First-principles data

crystal & space group & system & theory & maximum spin magnetic moment on a single atom [Bohr magnetons] \\
\hline
CaMnN2 & #194 & ferromagnetic (0001) planes stacked antiferromagnetically & LDA & 2.639 \\